DFT results

GW (G0W0 from HSE06) gives Hg1 Na1 Sb1 Se4 (I-4, No. 82) a theoretical minimum direct energy gap of 2.667 eV.

CHGNet 0.3.0 (machine-learned potential) gives germanium disulphide (P3_121, No. 152) a softest optical mode frequency at q = 0 (negative if unstable) of 55.10 cm-1.

v2-sregTM predicts that Sc2SiTe (R-3m) has a density of states within about 0.2 eV of the Fermi energy of 0.184 states/eV per atom and a Fermi-surface average of vF of 5.519 10⁵ m/s.

r2SCAN meta-GGA gives C2 In1 Nb4 O1 (P-6m2, No. 187) a density of states within about 0.2 eV of the Fermi energy of 0.370 states/eV per atom.

DFT-LDA predicts that Bi1 Sc1 Se1 Te2 (R-3m, No. 166) has a theoretical minimum direct energy gap of 0.695 eV.

r2SCAN-L gives O6 Os2 Sr1 (P-31m, No. 162) ((0001) in-plane biaxial strain of +1%) a volume per atom of 14.2 Å^3/atom.

SevenNet-0 (machine-learned potential) gives Ga4 N1 P1 Sb2 (Pmm2, No. 25) (remark: doubtful: it relaxed to a cell whose proportions differ from the given one's by over 8%) a modulus of rigidity (Hill average) of 10.59 GPa, a Young's modulus E in the Hill approximation of 29.45 GPa, a Voigt-Reuss-Hill Poisson ratio ν_VRH of 0.390, an empirically estimated Vickers hardness of 1.600 GPa, an aggregate compressional wave velocity VP of 3.347 km s⁻¹ and an isotropic aggregate VS of 1.423 km s⁻¹.

HISS gives Co2Al2Ge (P-3m1) a volume per atom of 12.8 Å^3/atom.